Calculated properties

Formula; Space group; Functional; Result
La4NbN5; I4; r2SCAN meta-GGA; "absorption of a small sphere in water (400 to 700 nm) 7.6 μm²/μm³; absorption of a small sphere in water (700 to 1350 nm) 19 μm²/μm³"
La3Au2N; Cmcm; r2SCAN meta-GGA; "wavelength (dip in reflectance) 450 nm; reflectance (dip in reflectance) 23 %"
C₆H₄CdN₂O₄S₃; P2₁2₁2₁; HSE06 hybrid DFT; "calculated least direct gap 4.11 eV; calculated band gap with spin-orbit coupling 3.95 eV"
B₂W₃; Immm; r2SCAN meta-GGA; energy of formation -0.20 eV per atom